crystal, space group, functional, "electrons per atom (filled shells, Ga 4s)", "band centre from the Fermi level (filled shells, Ga 4s) [eV]", "electrons per atom (filled shells, Ga 4p)", "band centre from the Fermi level (filled shells, Ga 4p) [eV]"
La3Cu2Ga, Cmmm, r²SCAN, 1.2, -6.03, 2.0, -1.53